Cr2 Ga1 V3 (P4/mmm), (101) facet, top layer VCr, then VGa by r2SCAN => tensile surface stress averaged over directions 1.3 N/m
In2 O1 Y4 (P21/m), (001) facet, top layer In, then Y by r2SCAN => tensile surface stress averaged over directions 0.7 N/m